Computed values

r²SCAN with HSE06 band edges gives Nb on Al's site in GaAl7N8 (space group Cm) (an ordered alloy, on the 4b site with 4 N neighbours at a mean 1.89 Å) (remark: a charge may not be stable) a lowest stable charge of -1 e.